DFT results

Task: estimate the GAM result for AgCu$_4$Ir$_3$ in Cm (-1% biaxial strain in the (001) plane).
Answer: DOS within ~0.2 eV of E$_F$ 1.079 states/eV per atom

Task: estimate the SevenNet-l3i5 (machine-learned potential) result for Al$_4$As$_5$Ga$_2$P in P3m1.
Answer: elastic stiffness constant C$_{44}$ 26.34 GPa, Poisson's ratio from the Hill-averaged bulk and shear moduli 0.294, empirically predicted hardness H$_V$ 4.734 GPa, longitudinal wave velocity of the polycrystalline aggregate 5.239 km s⁻¹, transverse elastic wave velocity in the polycrystal 2.830 km s⁻¹ and Debye temperature (elastic) 330.3 K